Computed values

* zinc-blende InP [F-43m], Ag on In's site, in its lowest form at each charge: r²SCAN isotropic principal value of the elastic dipole (positive if it expands the crystal) (charge -2, Fermi level at the valence band top) -1.9 eV
* sphalerite (ZnS), defect pair of Cl incorporated on the S sublattice and Na incorporated on the Zn sublattice, ground-state configuration in each charge state: DD-r2SCAN (remark: not checked against measurements) isotropic principal value of the elastic dipole (positive if it expands the crystal) (charge 0) 7.6 eV
* cubic GaAs, Bi incorporated on the Ga sublattice, ground-state configuration in each charge state: r²SCAN isotropic principal value of the elastic dipole (positive if it expands the crystal) (charge +2, Fermi level at the valence band top) 9.9 eV